First-principles data

Task: estimate the GGA-PBEsol result for B3Al3P2Sb4 [P3m1].
Answer: enthalpy of formation 0.21 eV atom⁻¹